Simulation summary

Task: estimate the DFT-r2SCAN result for orthorhombic Ti$_{6}$Sn$_{5}$ in Immm.
Answer: B$_{0}$ 108 GPa

Task: estimate the r2SCAN+rVV10 result for Sr2AgN in R-3m.
Answer: EFG V$_{zz}$ (N) 1.04 ×10²¹ V/m², η of the EFG at N 0.00, unsigned quadrupole coupling constant (QCC) of N 0.513 MHz and maximum nitrogen nuclear quadrupole resonance (NQR) frequency 0.385 MHz

Task: estimate the DFT-r2SCAN result for DyCdGa in P-62m.
Answer: real part of the dielectric function at 633 nm 5.0 and imaginary part of the dielectric constant at a wavelength of 633 nm 25

Q: What does DFT-r2SCAN give for rhombohedral Li$_{3}$Pa$_{3}$ZrSe$_{8}$ in R-3m?
A: The average Bader charge of Li is 0.91 e, the average Bader charge of Pa is 1.90 e, the average Bader charge of Zr is 1.85 e and the average Bader charge of Se is -1.28 e.

In the lab, SiO2 (amorphous, fused quartz fiber) shows a density of 2.2 g/cm³. In the lab, SiO2 (phase not stated) shows a cohesive energy of 6.43 eV per atom (heats of formation).
Q: What does DFT-r2SCAN give for SiO2 in P6522?
A: The energy above the convex hull is 20 meV per atom, the E$_{coh}$ is 6.45 eV/atom and the mass density is 1.85 g/cm^3.

Task: estimate the r2SCAN+rVV10 result for tetragonal Rb$_{2}$CuCl$_{7}$ in I4/mmm.
Answer: basal-plane hole effective mass 1.3 m_0 and hole effective mass along c 4.7 m_0

Task: estimate the DFT-HSE06 result for monoclinic Sc$_{2}$FeSn$_{2}$ in C2/m.
Answer: calculated bandgap energy 0.00 eV

Q: What does r2SCAN + spin-orbit coupling give for triclinic C$_{18}$H$_{14}$N$_{4}$O$_{6}$Zn in P-1?
A: The valence-band spin splitting Δ$_{v}$ is 0.00 meV, the spin-splitting coefficient α$_{VB}$ is 0.00 eV Å, the conduction-band spin splitting is 0.00 meV and the spin-splitting coefficient α for conduction electrons is 0.00 eV Å.

Q: What does r2SCAN+rVV10 give for tetragonal SrCaSe$_{2}$ in P4/nmm?
A: The electron effective mass in the ab plane is 0.38 m_0 and the effective mass of electrons along the crystallographic c axis is 0.44 m_0.

Task: estimate the DFT-r2SCAN result for orthorhombic HfCrMn in Imma.
Answer: N(E$_{F}$) 0.81 per eV per atom

Task: estimate the r2SCAN+rVV10 result for rhombohedral Ga$_{7}$Se$_{10}$ in R32.
Answer: B/G ratio 1.37, longitudinal sound velocity 3.41 km s⁻¹, shear sound velocity 2.08 km s⁻¹, average acoustic velocity 2.29 km s⁻¹, characteristic Debye temperature Θ 233 K and minimum phonon thermal conductivity 0.49 W/m-K

Task: estimate the r2SCAN+rVV10 result for C9H16CuN2O7 in P-1.
Answer: depth of the opposite-spin VBM below the overall VBM 0.17 eV and energy of the other spin channel's band edge above the conduction band minimum 1.17 eV

Task: estimate the r2SCAN+rVV10 result for triclinic C$_{13}$H$_{18}$N$_{2}$O$_{4}$ in P-1.
Answer: average QTAIM atomic volume of C 7.6 Å3, average QTAIM atomic volume of H 6.2 Å3, average QTAIM atomic volume of O 16.2 Å3 and average QTAIM atomic volume of N 15.2 Å3

Task: estimate the r2SCAN+rVV10 result for Sr3Au4Sb2 in C2/m (remark: metallic, and in good metals electrons carry most of the heat).
Answer: B/G ratio 2.10, longitudinal sound velocity 3.29 km s⁻¹, shear sound velocity 1.77 km s⁻¹, average acoustic velocity 1.98 km s⁻¹, characteristic Debye temperature Θ 197 K and minimum phonon thermal conductivity 0.43 W/m-K

Q: What does DFT-r2SCAN give for monoclinic Y$_{2}$HfZrAs$_{4}$ in P2/m?
A: The ⟨ε$_{2}$^inter⟩ (800–2500 nm) is 7.7.

Q: What does DFT-r2SCAN give for monoclinic CaPr$_{2}$B$_{10}$O$_{19}$ in C2?
A: The energy offset between the first and second valence bands is 0.00 eV.

Q: What does DFT-r2SCAN give for rhombohedral Ac$_{6}$MoO$_{12}$ in R-3?
A: The shortest Mo–O bond length is 1.96 angstrom and the shortest Ac–O bond length is 2.42 angstrom.

Q: What does DFT-r2SCAN give for tetragonal LaHfPt$_{2}$Al in I-4m2?
A: The λ$_{dip}$ (reflectance) is 410 nm and the reflectivity at the dip is 37 %.

Task: estimate the DFT-r2SCAN result for tetragonal W$_{2}$RhPt in P4/mmm.
Answer: unscreened Drude plasma frequency ħω_p 6.38 eV, minimum unscreened plasma energy over polarizations 4.86 eV, energy of the lowest plasmon mode 14.12 eV, solar energy absorption of an opaque layer 36 %, T$_{lum}$ (film thickness 10 nm) 12 % and energy width ΔE of the hyperbolic window 0.00 eV

Q: What does DFT-r2SCAN give for monoclinic La$_{4}$CoGe$_{2}$ in P2$_{1}$/m?
A: The average QTAIM atomic volume of La is 26.0 Å3, the average QTAIM atomic volume of Co is 19.5 Å3 and the average QTAIM atomic volume of Ge is 33.9 Å3.

Task: estimate the r2SCAN+rVV10 result for rhombohedral Rb$_{3}$K$_{3}$HgBr$_{8}$ in R-3m.
Answer: average QTAIM atomic volume of Rb 28.9 Å3, average QTAIM atomic volume of K 22.2 Å3, average QTAIM atomic volume of Hg 21.8 Å3 and average QTAIM atomic volume of Br 43.7 Å3

Q: What does DFT-r2SCAN give for tetragonal ThBC in P4$_{1}$22 (remark: metallic, and in good metals electrons carry most of the heat)?
A: The B/G ratio is 1.74, the longitudinal sound velocity is 5.04 km s⁻¹, the shear sound velocity is 2.88 km s⁻¹, the average acoustic velocity is 3.20 km s⁻¹, the characteristic Debye temperature Θ is 384 K and the minimum phonon thermal conductivity is 0.98 W/m-K.

Q: What does r2SCAN+rVV10 shifted to the HSE06 gap give for trigonal Nb$_{3}$SI$_{3}$Br$_{4}$ in P3m1?
A: The ordinary refractive index at 589 nm is 2.64 and the index of refraction along c at a wavelength of 589 nm is 2.99.

Task: estimate the r2SCAN+rVV10 result for CsBiMnSe3 in Cmcm.
Answer: energy above the convex hull 28 meV per atom, E$_{coh}$ 3.41 eV/atom, mass density 5.60 g/cm^3 and heat of formation with spin-orbit effects included -0.879 eV/atom